Calculated properties

BLYP+SOC gives hexagonal Co6ZnGaSn4 [P6/mmm, No. 191] a total magnetic moment per atom of 0.26 μB per atom.
rVV10 gives monoclinic TeSe2 [C2, No. 5] (ε_[010] = -1.6%, uniaxial) (remark: doubtful: it relaxed to a cell whose proportions differ from the given one's by over 8%) a mean atomic volume of 29.1 Å³ per atom.
In experiments on Ar (solid, Fm-3m) at ambient pressure, the band gap is 14.16 eV (4.2 K, exciton absorption series limit). r2SCAN+D3(BJ) predicts that hcp argon [P63/mmc, No. 194] (pressurized to 4 GPa) has a calculated band gap of 10.18 eV.
r2SCAN+SOC gives MgZnInSn [P3m1] a formation energy from the elements of 0.03 eV per atom.
HSE06 predicts that cubic Pt6AuAs [Fm-3m, No. 225] (constrained to the Pt6AuSb lattice) has a frequency of the lowest Γ-point optical mode (negative values denote imaginary frequencies) of -132.6 cm⁻¹.
HSE06 predicts that tetragonal CaAuCd3 [I4mm, No. 107] has a mean atomic volume of 24.6 Å³ per atom.
PBEsol gives orthorhombic NbVFe [Imma, No. 74] ((010) in-plane biaxial strain of -2.4%) a mean atomic volume of 13.1 Å³ per atom.
PBEsol gives orthorhombic FeP (iron monophosphide) [Cmcm, No. 63] (remark: without LO-TO splitting) a highest-frequency Γ mode without LO–TO splitting of 354 cm⁻¹.